HSE predicts that Na₃Ag₂AuCl₆ [C2/m] has a theoretical minimum direct energy gap of 4.573 eV.
HSE12s gives SrSnHgO2Cl2 [Cm] a theoretical minimum direct energy gap of 3.608 eV.